{"compound": "Cs2SbOF5", "space_group": "Cm", "method": "r²SCAN+rVV10", "bulk modulus [GPa]": 29}
{"compound": "LaFe2P2", "space_group": "I4/mmm, no. 139", "method": "r²SCAN", "bulk modulus [GPa]": 96}